| crystal | method | maximum rij^S [pm/V] | maximum clamped electro-optic figure of merit n³r [pm/V] | maximum clamped electro-optic figure of merit n³r/ε (ε along the field) [pm/V] |
|---|---|---|---|---|
| AlAs | at 0 K, r2SCAN+rVV10 | 1.08 | 25.4 | 2.50 |